Computed values

Within r2SCAN+rVV10, Ba2HOBr [P3m1] (at 600 K) is found to have a phonon frequency at 50% of cumulative κ_lat (grain size 100 nm) of 54 1/cm and a phonon frequency at 90% of cumulative κ_lat (grain size 100 nm) of 99 1/cm.

Within r2SCAN, monoclinic As2 Gd5 I1 O10 [C2/m] (at 600 K) is found to have a phonon frequency at 50% of cumulative κ_lat (grain size 100 nm) of 66 1/cm and a phonon frequency at 90% of cumulative κ_lat (grain size 100 nm) of 466 1/cm.

Within r2SCAN+rVV10, tetragonal Ba1 In2 Te4 [P4/nbm] (at 600 K) is found to have a phonon frequency at 50% of cumulative κ_lat (grain size 100 nm) of 30 1/cm and a phonon frequency at 90% of cumulative κ_lat (grain size 100 nm) of 86 1/cm.

Within r2SCAN, cubic ordered MgSe0.75S0.25 [Pm-3m] (at 300 K) is found to have a phonon frequency at 50% of cumulative κ_lat (grain size 100 nm) of 71 1/cm and a phonon frequency at 90% of cumulative κ_lat (grain size 100 nm) of 219 1/cm.

Within r2SCAN, trigonal Mg2 S3 Sr1 [P-3m1] (at 600 K) is found to have a phonon frequency at 50% of cumulative κ_lat (grain size 100 nm) of 101 1/cm and a phonon frequency at 90% of cumulative κ_lat (grain size 100 nm) of 242 1/cm.

Within r2SCAN, orthorhombic Be1 O4 Zn3 [Pmn2_1] (at 600 K) is found to have a phonon frequency at 50% of cumulative κ_lat (grain size 100 nm) of 84 1/cm and a phonon frequency at 90% of cumulative κ_lat (grain size 100 nm) of 170 1/cm.

orthorhombic Cs1 Nd1 Te3 Zn1 [Cmcm] (at 300 K) was studied in r2SCAN+rVV10, where its phonon frequency at 50% of cumulative κ_lat (grain size 100 nm) equals 34 1/cm and its phonon frequency at 90% of cumulative κ_lat (grain size 100 nm) equals 102 1/cm.

Within r2SCAN+rVV10, monoclinic Mn1 Se3 Zr1 [P2_1/m] (at 300 K) is found to have a phonon frequency at 50% of cumulative κ_lat (grain size 100 nm) of 51 1/cm and a phonon frequency at 90% of cumulative κ_lat (grain size 100 nm) of 147 1/cm.

MgTaMoO6 [P42nm] (at 300 K) was studied in r2SCAN+U, where its phonon frequency at 50% of cumulative κ_lat (grain size 100 nm) equals 90 1/cm and its phonon frequency at 90% of cumulative κ_lat (grain size 100 nm) equals 276 1/cm.

Within r2SCAN+U, monoclinic Ca4 Fe1 O5 [C2/m] (at 300 K) is found to have a phonon frequency at 50% of cumulative κ_lat (grain size 100 nm) of 117 1/cm and a phonon frequency at 90% of cumulative κ_lat (grain size 100 nm) of 328 1/cm.

Within r2SCAN, orthorhombic Ge2 N2 O1 [Cmc2_1] (at 300 K) is found to have a phonon frequency at 50% of cumulative κ_lat (grain size 100 nm) of 114 1/cm and a phonon frequency at 90% of cumulative κ_lat (grain size 100 nm) of 243 1/cm.

Within r2SCAN+U, orthorhombic F3 O1 W1 [P2_12_12_1] (at 300 K) is found to have a phonon frequency at 50% of cumulative κ_lat (grain size 100 nm) of 48 1/cm and a phonon frequency at 90% of cumulative κ_lat (grain size 100 nm) of 462 1/cm.

Within r2SCAN, CaWO4 [P2/c] (at 600 K) is found to have a phonon frequency at 50% of cumulative κ_lat (grain size 100 nm) of 81 1/cm and a phonon frequency at 90% of cumulative κ_lat (grain size 100 nm) of 655 1/cm.

rhombohedral Al1 Cr3 Mn2 S8 [R-3m] (at 600 K) was studied in r2SCAN, where its phonon frequency at 50% of cumulative κ_lat (grain size 100 nm) equals 81 1/cm and its phonon frequency at 90% of cumulative κ_lat (grain size 100 nm) equals 195 1/cm.

tetragonal ordered ZnSn0.5Si0.5P2 [I-4] (at 600 K) was studied in r2SCAN, where its phonon frequency at 50% of cumulative κ_lat (grain size 100 nm) equals 63 1/cm and its phonon frequency at 90% of cumulative κ_lat (grain size 100 nm) equals 119 1/cm.

Within r2SCAN+rVV10, monoclinic Ba5 S6 Sr1 [C2/m] (at 600 K) is found to have a phonon frequency at 50% of cumulative κ_lat (grain size 100 nm) of 48 1/cm and a phonon frequency at 90% of cumulative κ_lat (grain size 100 nm) of 105 1/cm.

Within r2SCAN+rVV10, trigonal ordered W0.5Mo0.5S2 [P-3m1] (at 600 K) is found to have a phonon frequency at 50% of cumulative κ_lat (grain size 100 nm) of 116 1/cm and a phonon frequency at 90% of cumulative κ_lat (grain size 100 nm) of 167 1/cm.

Within r2SCAN, orthorhombic YBO3 (yttrium borate) [Cmcm] (at 600 K) is found to have a phonon frequency at 50% of cumulative κ_lat (grain size 100 nm) of 91 1/cm and a phonon frequency at 90% of cumulative κ_lat (grain size 100 nm) of 345 1/cm.

orthorhombic Gd3 Nb1 O7 [C222_1] (at 300 K) was studied in r2SCAN, where its phonon frequency at 50% of cumulative κ_lat (grain size 100 nm) equals 64 1/cm and its phonon frequency at 90% of cumulative κ_lat (grain size 100 nm) equals 294 1/cm.

Within r2SCAN+U, SrZnMn(PO4)2 [P-1] (at 300 K) is found to have a phonon frequency at 50% of cumulative κ_lat (grain size 100 nm) of 58 1/cm and a phonon frequency at 90% of cumulative κ_lat (grain size 100 nm) of 155 1/cm.

Within r2SCAN, Zn2SeS [R3m] (at 600 K) is found to have a phonon frequency at 50% of cumulative κ_lat (grain size 100 nm) of 61 1/cm and a phonon frequency at 90% of cumulative κ_lat (grain size 100 nm) of 114 1/cm.

triclinic F6 Ga1 Pd1 [P-1] (at 300 K) was studied in r2SCAN, where its phonon frequency at 50% of cumulative κ_lat (grain size 100 nm) equals 77 1/cm and its phonon frequency at 90% of cumulative κ_lat (grain size 100 nm) equals 174 1/cm.

Within r2SCAN, KZnBe3F9 [P-6c2] (at 300 K) is found to have a phonon frequency at 50% of cumulative κ_lat (grain size 100 nm) of 55 1/cm and a phonon frequency at 90% of cumulative κ_lat (grain size 100 nm) of 296 1/cm.

monoclinic Au1 O4 Sb1 [Cc] (at 300 K) was studied in r2SCAN, where its phonon frequency at 50% of cumulative κ_lat (grain size 100 nm) equals 77 1/cm and its phonon frequency at 90% of cumulative κ_lat (grain size 100 nm) equals 171 1/cm.

Within r2SCAN+rVV10, rhombohedral Ac1 Na1 Po2 [R-3m] (at 300 K) is found to have a phonon frequency at 50% of cumulative κ_lat (grain size 100 nm) of 36 1/cm and a phonon frequency at 90% of cumulative κ_lat (grain size 100 nm) of 75 1/cm.

monoclinic Ca1 O6 Si2 V1 [C2/c] (at 600 K) was studied in r2SCAN+U, where its phonon frequency at 50% of cumulative κ_lat (grain size 100 nm) equals 118 1/cm and its phonon frequency at 90% of cumulative κ_lat (grain size 100 nm) equals 449 1/cm.

Within r2SCAN, orthorhombic Ag1 Ge1 Rh1 S4 [Imma] (at 600 K) is found to have a phonon frequency at 50% of cumulative κ_lat (grain size 100 nm) of 54 1/cm and a phonon frequency at 90% of cumulative κ_lat (grain size 100 nm) of 186 1/cm.

trigonal Bi2 Mg4 O9 [P-3c1] (at 600 K) was studied in r2SCAN, where its phonon frequency at 50% of cumulative κ_lat (grain size 100 nm) equals 64 1/cm and its phonon frequency at 90% of cumulative κ_lat (grain size 100 nm) equals 215 1/cm.

Within r2SCAN, monoclinic ordered Mg0.25Zn0.75O [Cm] (at 600 K) is found to have a phonon frequency at 50% of cumulative κ_lat (grain size 100 nm) of 93 1/cm and a phonon frequency at 90% of cumulative κ_lat (grain size 100 nm) of 210 1/cm.

Within r2SCAN+rVV10, monoclinic Ba2 Bi1 P1 Zn1 [P2_1/m] (at 300 K) is found to have a phonon frequency at 50% of cumulative κ_lat (grain size 100 nm) of 40 1/cm and a phonon frequency at 90% of cumulative κ_lat (grain size 100 nm) of 96 1/cm.

La2SiO5 [P21/c] (at 600 K) was studied in r2SCAN, where its phonon frequency at 50% of cumulative κ_lat (grain size 100 nm) equals 52 1/cm and its phonon frequency at 90% of cumulative κ_lat (grain size 100 nm) equals 446 1/cm.

RbAlF4 [Pmmn] (at 300 K) was studied in r2SCAN, where its phonon frequency at 50% of cumulative κ_lat (grain size 100 nm) equals 294 1/cm and its phonon frequency at 90% of cumulative κ_lat (grain size 100 nm) equals 511 1/cm.